{"formula": "trigonal cerium tin oxide Ce2SnO6", "sg": "No. 164", "xc": "r2SCAN0", "computed electronic band gap [eV]": 3.98}